First-principles data

- rhombohedral intermetallic KAg in No. 166: DFT-r2SCAN mean atomic volume 42 Å^3/atom
- tetragonal cadmium beryllium telluride CdBeTe₂ in No. 122: HSE06+D3 mean atomic volume 27 Å^3/atom
- monoclinic calcium magnesium zirconium oxide Ca₇MgZr₁₂O₃₂ in No. 8: DFT-r2SCAN shear modulus 41 GPa, tensile modulus 111 GPa
- orthorhombic intermetallic Sc₅Rh₂Al₄ in No. 55, V_Sc×, Sc-rich chemical potentials: DFT-r2SCAN formation enthalpy 2.5 eV
- triclinic Co1 H48 Mn8 Na7 Sr8 in No. 1: DFT-r2SCAN (remark: the magnetic order is undecided) magnetization M 0.2 Bohr magnetons per atom
- tetragonal As1 B1 Si2 in No. 122, (100) face: r2SCAN+rVV10 E_surf 1.7 J/m^2
- monoclinic In2 Se1 Te2 in No. 9: r2SCAN+rVV10 mass density 5.50 g/cm³, energy above the convex hull of competing phases 11 meV atom⁻¹, cohesion energy 3.08 eV per atom
- LiZnSb in F-43m: DFT-r2SCAN shear modulus 32 GPa, tensile modulus 78 GPa